Computed values

hexagonal La2PdAgGe2 (space group P-6m2), (11-20) face, 6.6 Å film; SevenNet-l3i5 (machine-learned potential); surface energy 1.02 J/m2